Compound; Symmetry; Functional; Bulk modulus [GPa]
LiTiPdAl; F-43m; PET-MAD-S 1.6+D3(BJ) (machine-learned potential); 119